Relaxed structures from a DFT study of an ordered monolayer of the carboxylic acid C9H18O2 (R-COOH → RCOO* + H*, R = octyl, H* on a surface anion) on bare RuO2(110)

They can include metastable forms, forms that only their symmetry keeps from distorting, and reference structures, such as a clean host or a free molecule. Many lattices were held, and may come from another functional. Learned potentials proposed many of the starting structures, and made any amorphous part.

A slab (18 C, 36 H, 28 O and 12 Ru atoms), relaxed in rev-vdW-DF2 with the first 12 atoms held:
94
Lattice="5.1393 -3.4846 0 3.544 5.2269 0 0 0 42" pbc="T T F"
O 2.57 -1.742 1
O 0 0 1
Ru 3.855 -2.614 2.229
O 4.937 -1.017 2.229
Ru 1.285 -0.871 2.229
O 2.367 0.725 2.229
Ru 4.342 0.871 2.229
O 6.316 1.017 2.229
Ru 1.772 2.613 2.229
O 3.747 2.759 2.229
O 2.57 -1.742 3.457
O 0 0 3.457
O 4.336 0.869 4.142
O 1.773 2.606 4.143
O 4.539 -1.607 5.394
Ru 5.625 -0.005 5.366
O 1.969 0.135 5.4
O 6.711 1.596 5.383
Ru 3.054 1.738 5.374
O 4.141 3.339 5.39
Ru 6.112 3.478 5.404
Ru 3.542 5.221 5.405
O 6.892 -0.864 6.612
O 4.357 0.855 6.611
O 6.11 3.455 7.331
O 8.659 1.726 7.359
O 2.337 0.681 8.474
Ru 4.296 0.864 8.539
Ru 1.779 2.574 8.546
O 3.746 2.754 8.505
O 4.935 -1.007 8.622
O 6.272 0.97 8.648
Ru 7.385 2.588 8.597
Ru 4.802 4.338 8.582
O 8.679 1.739 9.747
O 6.113 3.475 9.855
O 3.963 1.044 10.59
O 2.056 2.352 10.583
H 6.125 3.183 10.821
C 3.015 1.701 11.149
H 5.033 -3.383 11.209
O 8.576 1.749 12.254
O 6.438 2.542 12.29
C 3.038 1.79 12.656
C 7.421 2.013 12.835
H 3.653 2.686 12.87
H 4.6 0.331 12.956
H 2.009 2.008 12.99
H 2.966 -0.291 13.26
C 3.621 0.588 13.398
H 6.814 0.596 14.249
C 7.35 1.565 14.276
H 4.192 4.189 14.465
H 6.677 2.259 14.806
C 3.783 0.911 14.885
H 4.424 1.808 14.984
C 3.532 4.878 15.021
H 0.521 0.618 15.063
H 5.3 -0.595 15.227
H 2.801 1.194 15.314
H 3.679 -1.075 15.741
C 4.381 -0.221 15.719
H 2.744 3.394 16.378
C 3.292 4.355 16.435
H 5.217 3.419 16.75
H 7.76 1.569 16.973
C 4.716 0.203 17.149
H 5.411 1.064 17.116
H 1.59 -0.124 17.292
C 4.562 4.156 17.257
H 6.23 -1.305 17.483
H 3.798 0.575 17.646
C 5.334 -0.907 17.999
H 4.624 -1.752 18.075
H 3.67 2.751 18.63
C 4.264 3.683 18.678
H 6.132 2.666 19.057
H 3.616 4.431 19.176
H 6.441 0.395 19.313
C 5.727 -0.445 19.401
C 5.504 3.444 19.534
H 2.578 -0.865 19.559
H 2.087 1.496 19.754
H 4.837 -0.034 19.913
C 6.344 -1.552 20.253
H 5.624 -2.367 20.428
H 4.511 2.132 20.934
C 5.172 3.018 20.965
H 6.67 -1.176 21.237
H 6.991 1.881 21.353
H 4.584 3.819 21.452
C 6.412 2.706 21.801
H 3.534 -1.644 21.867
H 6.147 2.409 22.827

A slab (18 C, 36 H, 28 O and 12 Ru atoms), relaxed in rev-vdW-DF2 with the first 12 atoms held:
94
Lattice="0.9744 6.9692 0 -5.1393 3.4846 0 0 0 42" pbc="T T F"
O 0 0 1
O -2.569 1.742 1
Ru -1.285 0.871 2.229
O -0.202 2.467 2.229
Ru -3.854 2.613 2.229
O -2.772 4.21 2.229
Ru -0.797 4.356 2.229
Ru -3.367 6.098 2.229
O -1.393 6.244 2.229
O -3.962 7.986 2.229
O 0 0 3.457
O -2.569 1.742 3.457
O -0.805 4.352 4.148
O -3.367 6.091 4.148
O -0.6 1.878 5.394
Ru 0.484 3.481 5.38
O -3.171 3.619 5.396
Ru -2.086 5.222 5.386
O -0.998 6.822 5.381
Ru 0.972 6.963 5.395
O -3.568 8.565 5.385
Ru -1.596 8.704 5.396
O -0.787 4.339 6.635
O -3.386 6.11 6.623
O 0.959 6.944 7.319
O -1.601 8.681 7.347
O -2.821 4.169 8.478
O -1.397 6.249 8.517
O -0.199 2.479 8.646
Ru -0.863 4.355 8.581
Ru -3.363 6.066 8.558
Ru -0.315 7.84 8.58
Ru -2.906 9.53 8.567
O -4.021 7.941 8.672
O -1.596 8.708 9.714
O -4.148 10.435 9.844
O -3.129 5.866 10.606
O -1.245 4.54 10.657
H -4.135 10.077 10.778
C -2.218 5.182 11.199
H -1.49 8.626 11.154
O -3.545 9.325 12.141
O -1.425 8.507 12.194
C -2.291 5.156 12.721
C -2.561 8.886 12.754
H -4.42 4.777 12.899
H -1.919 4.167 13.044
H -3.994 6.479 12.977
H -1.531 5.886 13.064
C -3.674 5.477 13.316
C -2.557 8.76 14.252
H 0.509 4.753 14.444
H 0.82 6.474 14.477
H -2.144 7.773 14.522
H -2.798 2.521 14.64
C -3.934 8.994 14.844
C -3.712 5.402 14.853
H -0.656 1.362 15.06
H -0.381 3.096 15.095
H -3.333 4.418 15.187
H -3.012 6.139 15.289
C 0.029 2.133 15.454
C -3.945 8.972 16.363
H -0.879 4.918 16.533
H -0.608 6.655 16.528
H -3.536 8.012 16.731
H -3.262 9.749 16.75
C -0.207 5.703 16.923
C -0.006 2.112 16.989
H -2.081 1.522 17.224
H -1.834 3.263 17.21
H -4.735 4.638 17.354
H -4.468 6.373 17.386
C -1.403 2.315 17.587
C -0.258 5.718 18.447
H -2.328 5.123 18.61
H -2.081 6.863 18.608
H 0.166 4.773 18.834
H 0.408 6.513 18.827
C -1.666 5.916 19.003
C -1.423 2.333 19.118
H -3.267 3.476 19.367
H -2.527 8.693 19.404
H -0.993 1.39 19.5
H -0.752 3.128 19.483
C -2.819 2.531 19.708
C -1.728 5.928 20.531
H -3.816 5.323 20.742
H -3.57 7.083 20.74
H -2.795 2.552 20.81
H -1.31 4.98 20.918
H -1.066 6.727 20.915
C -3.141 6.126 21.08
H -3.151 6.13 22.181

A slab (18 C, 36 H, 28 O and 12 Ru atoms), relaxed in rev-vdW-DF2 with the first 12 atoms held:
94
Lattice="5.1393 -3.4846 0 3.544 5.2269 0 0 0 42" pbc="T T F"
O 2.57 -1.742 1
O 0 0 1
Ru 3.855 -2.614 2.229
O 4.937 -1.017 2.229
Ru 1.285 -0.871 2.229
O 2.367 0.725 2.229
Ru 4.342 0.871 2.229
O 6.316 1.017 2.229
Ru 1.772 2.613 2.229
O 3.747 2.759 2.229
O 2.57 -1.742 3.457
O 0 0 3.457
O 4.344 0.87 4.156
O 1.771 2.608 4.156
O 4.539 -1.6 5.393
Ru 5.629 -0.003 5.399
O 1.967 0.143 5.391
O 6.707 1.601 5.389
Ru 3.058 1.738 5.399
Ru 8.679 1.744 5.391
O 4.139 3.342 5.39
Ru 6.109 3.486 5.391
O 4.34 0.853 6.654
O 1.786 2.618 6.654
O 2.555 -1.732 7.321
O 8.668 1.74 7.321
Ru 3.845 -2.601 8.525
Ru 4.805 4.348 8.531
O 4.949 -1.031 8.574
O 2.41 0.694 8.588
Ru 4.398 0.857 8.615
O 6.358 0.987 8.574
Ru 1.793 2.559 8.617
O 3.751 2.733 8.59
O 2.565 -1.681 9.796
O 8.608 1.711 9.797
H 2.769 -1.029 10.526
H 8.057 1.291 10.521
O 4.55 1.016 10.588
O 1.646 2.367 10.597
O 2.095 0.316 11.499
C 1.47 1.389 11.468
O 6.6 1.44 11.513
C 5.362 1.511 11.507
H 4.835 -1.089 12.151
H 3.884 2.874 12.176
C 5.596 -1.78 12.551
C 4.595 2.164 12.639
H 5.094 -2.722 12.828
H 3.96 1.373 13.08
H 2.403 -1.499 13.265
H 6.781 -0.227 13.486
C 5.432 2.858 13.71
C 6.282 -1.168 13.78
H 1.936 1.629 14.127
H 6.219 2.174 14.074
H 3.732 3.951 14.483
H 4.473 -0.278 14.577
C 5.316 -0.901 14.932
C 4.546 3.308 14.873
H 4.867 -1.857 15.266
H 4.043 2.419 15.306
H 2.151 -0.228 15.594
H 6.433 0.749 15.765
C 1.729 -1.172 15.991
C 6.003 -0.211 16.11
H 6.138 3.456 16.337
H 6.864 -0.824 16.441
H 3.478 4.931 16.825
H 4.197 0.621 16.962
C 4.357 4.357 17.178
C 5.083 0.051 17.3
H 3.952 3.402 17.57
H 4.696 -0.913 17.684
H 1.857 0.867 17.944
H 6.144 1.782 18.044
C 1.485 -0.107 18.32
C 5.774 0.811 18.431
H 2.38 -0.662 18.658
H 6.676 0.253 18.75
H 4.796 -2.81 19.164
H 3.975 1.613 19.315
C 0.556 0.132 19.51
C 4.876 1.061 19.641
H 3.737 4.383 19.886
H 4.512 0.091 20.029
H 1.564 1.895 20.312
H 5.931 2.814 20.403
C 1.212 0.906 20.653
C 5.573 1.833 20.761
H 2.084 0.364 21.053
H 6.449 1.28 21.139
H 5.648 -2.414 21.485
H 4.897 2.013 21.611

A slab (18 C, 36 H, 28 O and 12 Ru atoms), relaxed in rev-vdW-DF2 with the first 12 atoms held:
94
Lattice="5.1393 -3.4846 0 3.544 5.2269 0 0 0 42" pbc="T T F"
O 2.57 -1.742 1
O 0 0 1
Ru 3.855 -2.614 2.229
O 4.937 -1.017 2.229
Ru 1.285 -0.871 2.229
O 2.367 0.725 2.229
Ru 4.342 0.871 2.229
O 6.316 1.017 2.229
Ru 1.772 2.613 2.229
O 3.747 2.759 2.229
O 2.57 -1.742 3.457
O 0 0 3.457
O 4.324 0.843 4.146
O 1.756 2.588 4.146
O 4.528 -1.624 5.425
Ru 5.615 -0.016 5.379
O 1.957 0.12 5.423
O 6.696 1.582 5.36
Ru 3.047 1.724 5.378
O 4.131 3.32 5.358
Ru 6.099 3.462 5.404
Ru 3.53 5.203 5.398
O 4.336 0.859 6.633
O 1.767 2.606 6.622
O 6.028 3.358 7.345
O 3.445 5.077 7.327
O 2.284 0.581 8.443
O 4.863 -1.148 8.461
Ru 4.253 0.736 8.578
Ru 1.689 2.462 8.553
Ru 7.318 2.471 8.557
Ru 4.732 4.227 8.56
O 6.221 0.871 8.679
O 3.67 2.621 8.668
O 2.587 -1.733 9.804
O 8.56 1.587 9.85
H 3.063 -1.031 10.359
O 1.561 2.062 10.474
O 4.082 0.379 10.562
H 8.076 1.078 10.601
H 4.393 2.946 11.195
C 6.591 -0.747 11.589
O 7.103 0.385 11.734
C 3.891 0.98 11.761
H 5.712 2.008 11.85
C 4.653 2.26 12.013
H 0.753 0.915 12.408
H 4.756 -1.224 12.505
O 3.193 0.403 12.591
C 5.816 -1.498 12.652
H 5.094 3.882 13.311
C 4.473 2.968 13.359
H 3.435 3.314 13.458
C 6.221 -1.237 14.099
H 6.347 -0.155 14.264
H 2.058 1.771 14.282
H 4.324 1.203 14.602
H 5.937 1.943 14.596
C 4.854 2.172 14.607
H 4.982 -2.849 14.865
H 4.248 -1.239 15.002
C 5.205 -1.789 15.1
H 3.468 3.324 15.802
C 4.497 2.924 15.893
H 5.157 3.807 16.01
C 5.729 -1.681 16.531
H 1.495 1.172 16.632
H 6.062 -0.641 16.716
H 3.931 1.154 16.988
C 4.571 2.046 17.142
H 5.602 1.664 17.271
H 7.93 2.108 17.436
H 3.813 -1.443 17.505
C 4.718 -2.075 17.604
H 3.111 3.172 18.274
C 4.129 2.759 18.419
H 4.789 3.63 18.603
C 5.278 -1.938 19.019
H 1.021 0.885 19.129
H 5.653 -0.905 19.161
H 3.455 0.994 19.465
C 4.132 1.85 19.649
H 5.142 1.418 19.777
H 3.374 -1.618 19.986
H 7.459 1.925 19.99
C 4.266 -2.261 20.116
H 2.701 2.991 20.836
C 3.717 2.573 20.93
H 4.402 3.409 21.15
C 4.834 -2.074 21.522
H 5.15 -1.029 21.683
H 0.578 0.77 21.681
H 3.721 1.896 21.799
H 4.094 -2.325 22.298

A slab (18 C, 36 H, 40 O and 18 Ru atoms), relaxed in rev-vdW-DF2 with the first 18 atoms held:
112
Lattice="-1.5952 8.7116 0 -6.1137 -3.4846 0 0 0 42" pbc="T T F"
O 0 0 1
O -2.569 1.742 1
O -5.139 3.484 1
O -6.316 -1.017 2.229
Ru -4.341 -0.871 2.229
O -2.367 -0.726 2.229
Ru -1.285 0.871 2.229
O -4.937 1.017 2.229
Ru -3.854 2.613 2.229
O -2.772 4.21 2.229
Ru -6.424 4.356 2.229
Ru -0.797 4.356 2.229
O -5.341 5.952 2.229
Ru -3.367 6.098 2.229
O -1.393 6.244 2.229
O 0 0 3.457
O -2.569 1.742 3.457
O -5.139 3.484 3.457
O -4.328 -0.854 4.146
O -6.902 0.887 4.147
O -3.356 6.113 4.143
Ru -6.103 -3.473 5.397
Ru -3.044 -1.734 5.377
O -1.96 -0.129 5.405
Ru -5.618 0.013 5.376
O -4.531 1.619 5.41
Ru -2.558 1.757 5.395
O -0.586 1.895 5.371
O -7.102 3.355 5.4
Ru -5.13 3.503 5.399
O -3.161 3.64 5.372
Ru -2.077 5.241 5.379
O -5.729 5.385 5.365
O -4.321 -0.877 6.612
O -0.807 4.375 6.616
O -3.367 6.098 6.64
O -6.081 -3.443 7.326
O -2.516 1.817 7.333
O -5.084 3.582 7.33
O -4.877 1.107 8.434
O -6.278 -0.982 8.538
Ru -4.331 -0.787 8.54
Ru -6.826 0.917 8.548
O -2.358 -0.676 8.561
Ru -1.265 0.922 8.585
Ru -3.783 2.696 8.579
Ru -6.384 4.423 8.577
Ru -3.322 6.165 8.587
O -1.334 6.284 8.566
O -2.695 4.3 8.683
O -5.309 6.037 8.676
O -2.532 1.795 9.677
O -5.091 3.533 9.835
O -0.007 0.021 9.921
H -2.071 8.012 10.424
O -4.537 -0.478 10.585
O -6.449 0.821 10.59
H -4.746 4.155 10.615
O -3.117 6.514 10.632
C -5.41 0.292 11.133
O -4.37 4.968 11.731
C -3.655 6.001 11.694
H -3.933 2.351 11.93
H -0.612 -0.28 12.381
H -2.994 0.927 12.376
C -5.144 0.665 12.57
C -3.872 1.532 12.666
H -7.384 3.519 12.842
H -6.016 1.215 12.952
C -3.421 6.735 12.999
H -2.729 -1.353 13.15
C -2.167 7.599 13.104
H -5.023 -0.257 13.166
H -2.419 3.747 13.385
H -3.445 5.977 13.8
H -5.247 -2.385 13.898
H -1.528 2.346 13.993
C -3.686 2.132 14.057
C -2.418 2.979 14.182
H -4.565 2.762 14.295
H -5.976 4.913 14.492
C -2.017 8.186 14.508
H -1.31 0.094 14.738
C -6.867 5.543 14.681
H -3.671 1.328 14.819
H -1.015 5.289 14.945
H -2.02 7.371 15.257
H -3.843 -0.912 15.497
H -6.251 0.394 15.545
C -2.292 3.648 15.553
H -3.187 4.278 15.732
C -1.036 4.501 15.724
C -5.174 -2.523 16.063
H -4.612 6.362 16.108
H -6.058 -1.875 16.226
C -3.902 -1.704 16.271
H -2.313 2.872 16.343
H -5.737 3.314 16.514
H -6.827 5.402 16.841
H -2.496 0.588 17.095
C -7.045 1.669 17.103
H -4.875 1.902 17.155
C -5.783 2.515 17.273
H -1.828 5.779 17.276
C -3.811 -1.062 17.655
H -1.64 -0.836 17.721
H -4.706 -0.434 17.822
C -2.548 -0.222 17.842
H -0.96 4.365 17.879
H -5.741 2.991 18.265
H -3.849 -1.856 18.424
H -2.509 0.242 18.841

A slab (18 C, 36 H, 40 O and 18 Ru atoms), relaxed in rev-vdW-DF2 with the first 18 atoms held:
112
Lattice="7.7089 -5.2269 0 3.544 5.2269 0 0 0 42" pbc="T T F"
O 5.139 -3.485 1
O 2.57 -1.742 1
O 0 0 1
Ru 6.424 -4.356 2.229
O 7.507 -2.76 2.229
Ru 3.855 -2.614 2.229
O 4.937 -1.017 2.229
Ru 1.285 -0.871 2.229
Ru 6.911 -0.871 2.229
O 8.886 -0.725 2.229
O 2.367 0.725 2.229
Ru 4.342 0.871 2.229
O 6.316 1.017 2.229
Ru 1.772 2.613 2.229
O 3.747 2.759 2.229
O 5.139 -3.485 3.457
O 2.57 -1.742 3.457
O 0 0 3.457
O 6.91 -0.867 4.143
O 4.346 0.87 4.14
O 1.775 2.614 4.141
Ru 5.139 -3.483 5.402
O 7.113 -3.342 5.389
Ru 2.57 -1.739 5.408
Ru 8.198 -1.739 5.366
O 4.539 -1.599 5.397
O 9.286 -0.139 5.391
Ru 0.006 0.003 5.399
Ru 5.623 0.004 5.375
O 1.976 0.145 5.384
O 6.711 1.605 5.393
Ru 3.064 1.741 5.369
O 4.144 3.344 5.387
O 6.903 -0.857 6.604
O 4.339 0.875 6.635
O 1.795 2.607 6.6
O 0.015 0.005 7.324
O 8.667 1.752 7.349
O 2.568 -1.737 7.35
O 7.499 -2.772 8.466
Ru 9.454 -2.592 8.518
Ru 6.956 -0.882 8.53
O 8.919 -0.704 8.499
Ru 6.417 -4.334 8.583
Ru 3.875 -2.607 8.613
O 4.972 -0.986 8.614
O 2.371 0.744 8.618
Ru 4.348 0.882 8.582
O 6.323 0.998 8.598
O 3.72 2.765 8.605
Ru 4.814 4.36 8.582
O 5.167 -3.466 9.706
O 2.583 -1.703 9.837
O 7.711 -5.187 9.938
H 0.482 0.675 10.517
O 9.105 -2.456 10.582
O 7.261 -1.059 10.583
O 4.487 1.02 10.587
H 2.796 -1.063 10.653
C 8.226 -1.688 11.142
C 3.781 0.78 11.637
O 2.872 -0.094 11.724
H 6.09 2.202 12.129
H 10.325 -0.546 12.183
H 9.031 0.612 12.532
C 8.417 -1.475 12.618
H 3.669 2.635 12.623
C 9.459 -0.359 12.843
C 4.123 1.645 12.829
H 8.789 -2.413 13.06
H 7.454 -1.212 13.084
C 5.628 1.825 13.056
H 6.09 0.839 13.256
H 4.325 -1.794 13.577
H 3.625 1.227 13.719
H 0.567 0.615 13.835
H 5.438 3.757 13.992
C 5.909 2.781 14.213
C 9.926 -0.315 14.295
H 7.016 -3.475 14.352
C 3.853 -2.223 14.482
C 7.442 -4.475 14.554
H 10.337 -1.305 14.57
H 7.894 2.029 14.659
H 9.06 -0.151 14.965
H 6.059 -0.601 15.101
H 5.426 2.399 15.136
H 3.58 -0.338 15.5
H 2.164 1.667 15.529
C 4.093 -1.303 15.68
C 7.992 -4.528 15.979
C 5.565 -1.036 15.993
H 8.626 -2.463 16.13
H 6.081 -1.996 16.193
H 0.708 -0.306 16.164
C 1.346 1.755 16.272
H 3.606 -1.74 16.575
H 7.718 0.689 16.639
H 7.157 -4.415 16.699
H 5.221 0.849 16.986
C 5.757 -0.097 17.186
H 3.798 2.692 17.238
C 7.222 0.205 17.497
H 7.78 -0.719 17.726
C 1.936 1.643 17.679
H 2.388 0.641 17.801
H 2.531 3.729 17.924
C 2.976 2.722 17.975
H 5.271 -0.54 18.075
H 8.826 -3.526 18.421
H 7.323 0.88 18.363
H 3.42 2.599 18.975

A slab (18 C, 36 H, 40 O and 18 Ru atoms), relaxed in rev-vdW-DF2 with the first 18 atoms held:
112
Lattice="-1.5952 8.7116 0 -6.1137 -3.4846 0 0 0 42" pbc="T T F"
O 0 0 1
O -2.569 1.742 1
O -5.139 3.484 1
O -6.316 -1.017 2.229
Ru -4.341 -0.871 2.229
O -2.367 -0.726 2.229
Ru -1.285 0.871 2.229
O -4.937 1.017 2.229
Ru -3.854 2.613 2.229
O -2.772 4.21 2.229
Ru -6.424 4.356 2.229
Ru -0.797 4.356 2.229
O -5.341 5.952 2.229
Ru -3.367 6.098 2.229
O -1.393 6.244 2.229
O 0 0 3.457
O -2.569 1.742 3.457
O -5.139 3.484 3.457
O -4.331 -0.857 4.144
O -6.905 0.885 4.147
O -3.355 6.109 4.143
Ru -6.105 -3.476 5.4
Ru -3.045 -1.736 5.373
O -1.961 -0.132 5.404
Ru -5.62 0.01 5.375
O -4.533 1.616 5.406
Ru -2.561 1.754 5.396
O -0.589 1.892 5.375
O -7.103 3.352 5.4
Ru -5.131 3.5 5.399
O -3.162 3.638 5.374
Ru -2.079 5.238 5.38
O -5.731 5.382 5.367
O -4.322 -0.879 6.604
O -0.808 4.372 6.62
O -3.369 6.094 6.637
O -6.085 -3.453 7.331
O -2.53 1.809 7.336
O -5.089 3.57 7.329
O -4.884 1.092 8.446
O -6.285 -0.995 8.524
Ru -4.335 -0.804 8.528
O -2.363 -0.687 8.564
Ru -6.831 0.903 8.555
Ru -1.276 0.916 8.582
Ru -3.795 2.686 8.588
Ru -6.386 4.41 8.579
Ru -3.324 6.156 8.584
O -1.332 6.27 8.565
O -2.702 4.29 8.685
O -5.308 6.023 8.665
O -2.541 1.785 9.681
O -0.019 0.013 9.91
O -5.102 3.519 9.855
H -2.084 8.005 10.415
O -4.552 -0.563 10.555
O -6.455 0.75 10.618
H -4.725 4.121 10.626
O -3.043 6.475 10.621
C -5.44 0.16 11.143
C -3.328 5.791 11.686
O -4.168 4.86 11.752
H -3.136 0.957 12.201
H -7.373 4.225 12.185
H -4.251 2.32 12.361
C -5.18 0.368 12.613
C -3.992 1.335 12.789
H -1.729 5.317 12.909
C -2.518 6.096 12.929
H -4.931 -0.612 13.058
H -6.083 0.76 13.103
C -1.853 7.461 13.081
H -1.025 -0.46 13.19
H -5.93 5.742 13.705
H -3.149 5.862 13.801
H -1.525 2.023 13.859
H -2.621 3.407 13.961
H -6.21 3.247 14.083
C -3.588 1.501 14.252
C -7.024 3.971 14.286
C -2.387 2.431 14.425
C -6.4 5.326 14.617
H -3.356 0.511 14.688
H -4.443 1.897 14.833
H -5.599 -2.676 14.922
H -1.444 7.073 15.177
H -4.337 7.074 15.29
H -4.547 4.531 15.379
H -6.036 -0.316 15.529
H -1.018 4.551 15.627
C -5.353 5.208 15.726
C -1.992 2.635 15.889
C -0.795 3.566 16.082
C -4.738 6.534 16.171
H -1.77 1.653 16.349
H -2.859 3.038 16.447
H -3.932 -1.525 16.592
H -5.807 4.711 16.606
H -0.984 -0.481 16.821
H -2.835 5.706 16.764
H -4.462 0.915 17.242
C -3.621 6.351 17.201
H -5.627 2.254 17.327
C -6.53 0.28 17.551
C -5.378 1.264 17.747
C -3.003 7.667 17.67
H -6.264 -0.7 17.991
H -1.304 4.118 18.108
H -4.019 5.796 18.071
H -2.161 -0.4 18.151
H -2.191 7.498 18.396
H -5.141 1.403 18.814

A slab (9 C, 18 H, 26 O and 12 Ru atoms), relaxed in rev-vdW-DF2 with the first 12 atoms held:
65
Lattice="5.1393 -3.4846 0 3.544 5.2269 0 0 0 42" pbc="T T F"
O 2.57 -1.742 1
O 0 0 1
Ru 3.855 -2.614 2.229
O 4.937 -1.017 2.229
Ru 1.285 -0.871 2.229
O 2.367 0.725 2.229
Ru 4.342 0.871 2.229
O 6.316 1.017 2.229
Ru 1.772 2.613 2.229
O 3.747 2.759 2.229
O 2.57 -1.742 3.457
O 0 0 3.457
O 6.912 -0.863 4.14
O 4.352 0.876 4.139
Ru 2.572 -1.736 5.401
O 4.543 -1.596 5.389
Ru 0.007 0.006 5.403
Ru 5.631 0.003 5.371
O 1.978 0.146 5.374
O 6.717 1.608 5.405
Ru 3.06 1.748 5.36
O 4.147 3.348 5.391
O 4.32 0.88 6.603
O 1.792 2.599 6.608
O 2.572 -1.711 7.335
O 0.048 0.021 7.356
O 4.929 -1.006 8.522
Ru 6.9 -0.841 8.543
Ru 4.381 0.876 8.523
O 6.339 1.05 8.453
Ru 3.876 -2.606 8.588
Ru 1.304 -0.854 8.631
O 3.748 2.745 8.626
O 2.415 0.767 8.665
O 5.142 -3.469 9.692
O 6.129 3.468 9.993
H 5.657 2.773 10.506
O 6.602 -0.629 10.588
O 4.781 0.797 10.584
C 5.684 0.061 11.147
H 3.409 3.312 12.303
C 5.61 0.033 12.653
H 4.625 -0.41 12.889
H 5.546 1.083 12.988
H 1.668 1.75 12.998
C 2.965 3.462 13.304
C 6.732 -0.699 13.377
H 7.99 1.072 13.432
H 5.781 3.278 13.391
H 3.929 1.813 14.307
H 6.439 -0.772 14.439
C 3.889 2.916 14.391
C 5.31 3.475 14.376
H 4.526 -2.139 14.488
H 1.733 -0.649 14.474
H 6.159 1.78 15.422
H 3.436 3.119 15.381
C 4.082 -1.863 15.462
H 4.102 -0.757 15.507
C 6.176 2.886 15.491
H 5.98 -2.104 16.527
H 5.724 3.134 16.471
C 4.933 -2.441 16.592
H 8.479 1.684 16.559
H 4.544 -2.139 17.577

A slab (9 C, 18 H, 26 O and 12 Ru atoms), relaxed in rev-vdW-DF2 with the first 12 atoms held:
65
Lattice="0.9744 6.9692 0 -5.1393 3.4846 0 0 0 42" pbc="T T F"
O 0 0 1
O -2.569 1.742 1
Ru -1.285 0.871 2.229
O -0.202 2.467 2.229
Ru -3.854 2.613 2.229
O -2.772 4.21 2.229
Ru -0.797 4.356 2.229
Ru -3.367 6.098 2.229
O -1.393 6.244 2.229
O -3.962 7.986 2.229
O 0 0 3.457
O -2.569 1.742 3.457
O -0.796 4.347 4.14
O -3.374 6.096 4.14
O -0.602 1.879 5.396
Ru 0.487 3.482 5.372
O -3.171 3.622 5.395
Ru -2.084 5.223 5.363
O -1 6.826 5.383
Ru 0.971 6.965 5.403
O -3.565 8.567 5.385
Ru -1.597 8.708 5.401
O -0.808 4.38 6.608
O -3.348 6.083 6.609
O -1.603 8.702 7.332
O 0.959 6.947 7.356
O -0.219 2.449 8.461
Ru -0.77 4.338 8.537
Ru -3.396 6.101 8.538
O -3.947 7.989 8.513
Ru -3.85 2.628 8.607
O -2.742 4.224 8.635
Ru -0.323 7.82 8.607
O -1.428 6.215 8.667
O 0.971 6.968 9.692
O -2.563 1.76 9.988
H -2.102 2.446 10.522
O -0.522 4.04 10.591
O -3.704 6.292 10.595
C -4.649 6.944 11.152
H -1.711 6.844 12.294
C -4.633 7.07 12.656
H 0.523 4.67 12.862
H -0.485 3.238 13.004
H -3.465 5.303 13.075
C -2.127 6.992 13.307
C -3.516 6.355 13.405
H 0.687 6.83 13.361
H -2.21 8.087 13.456
H -1.15 5.305 14.237
C -1.191 6.403 14.365
C 0.23 6.965 14.362
H -0.782 1.09 14.531
H -3.1 3.241 14.484
H -3.811 6.331 14.47
H -4 8.705 15.268
H -1.635 6.563 15.367
C -4.025 9.801 15.432
C -3.568 3.366 15.479
H -3.593 4.453 15.666
H 0.642 6.459 16.424
H -1.674 8.571 16.381
C -2.706 2.69 16.545
H -1.677 3.085 16.543
H -3.124 2.852 17.552

A slab (9 C, 18 H, 26 O and 12 Ru atoms), relaxed in rev-vdW-DF2 with the first 12 atoms held:
65
Lattice="5.1393 -3.4846 0 3.544 5.2269 0 0 0 42" pbc="T T F"
O 2.57 -1.742 1
O 0 0 1
Ru 3.855 -2.614 2.229
O 4.937 -1.017 2.229
Ru 1.285 -0.871 2.229
O 2.367 0.725 2.229
Ru 4.342 0.871 2.229
O 6.316 1.017 2.229
Ru 1.772 2.613 2.229
O 3.747 2.759 2.229
O 2.57 -1.742 3.457
O 0 0 3.457
O 6.902 -0.878 4.139
O 4.341 0.86 4.14
O 4.536 -1.61 5.407
Ru 5.622 -0.005 5.371
O 1.968 0.135 5.394
O 6.711 1.594 5.387
Ru 3.055 1.736 5.36
O 4.137 3.337 5.372
Ru 6.108 3.477 5.404
Ru 3.542 5.218 5.401
O 4.324 0.886 6.608
O 1.795 2.604 6.603
O 3.537 5.185 7.334
O 6.063 3.455 7.357
O 4.91 -1.059 8.444
Ru 6.866 -0.882 8.524
Ru 4.345 0.833 8.543
O 6.317 0.999 8.534
O 2.359 0.732 8.617
Ru 7.373 2.596 8.588
Ru 4.806 4.329 8.63
O 3.694 2.709 8.672
O 6.107 3.459 9.694
O 8.665 1.746 9.991
H 5.601 -2.797 10.511
O 6.446 -0.822 10.586
O 4.592 0.566 10.582
C 5.478 -0.17 11.141
H 5.753 2.631 12.229
C 5.385 -0.297 12.637
H 5.788 -1.281 12.922
H 4.323 -0.244 12.917
H 7.215 0.81 13.026
C 5.563 2.214 13.235
H 2.21 -0.2 13.321
H 4.463 2.156 13.338
C 6.163 0.812 13.367
H 3.687 -2.05 14.218
C 2.025 -0.67 14.308
C 6.128 3.136 14.315
H 6.18 0.537 14.436
H 2.461 2.077 14.397
H 4.468 4.522 14.424
H 3.737 0.153 15.346
H 5.936 2.684 15.308
H 6.221 -1.786 15.438
C 2.632 0.192 15.417
C 2.187 1.652 15.379
H 2.378 -0.249 16.4
H 2.499 3.557 16.413
C 2.801 2.5 16.491
H 3.902 2.464 16.451
H 2.493 2.136 17.485

A slab (24 O and 12 Ru atoms), relaxed in rev-vdW-DF2 with the first 12 atoms held:
36
Lattice="5.1393 -3.4846 0 3.544 5.2269 0 0 0 42" pbc="T T F"
O 2.57 -1.742 1
O 0 0 1
Ru 3.855 -2.614 2.229
O 4.937 -1.017 2.229
Ru 1.285 -0.871 2.229
O 2.367 0.725 2.229
Ru 4.342 0.871 2.229
O 6.316 1.017 2.229
Ru 1.772 2.613 2.229
O 3.747 2.759 2.229
O 2.57 -1.742 3.457
O 0 0 3.457
O 4.341 0.87 4.125
O 1.771 2.612 4.125
Ru 5.627 -0.002 5.344
Ru 3.056 1.741 5.344
O 4.541 -1.606 5.399
O 1.968 0.139 5.399
O 6.715 1.601 5.397
O 4.142 3.345 5.397
Ru 6.113 3.483 5.415
Ru 3.544 5.225 5.431
O 4.341 0.87 6.573
O 1.771 2.612 6.575
O 6.111 3.481 7.357
O 3.543 5.223 7.372
Ru 4.339 0.869 8.453
Ru 1.77 2.611 8.459
O 4.946 -0.996 8.602
O 2.382 0.742 8.6
O 6.296 0.994 8.604
O 3.732 2.733 8.602
Ru 7.376 2.624 8.679
Ru 4.847 4.339 8.677
O 3.542 5.223 9.724
O 6.11 3.482 9.849
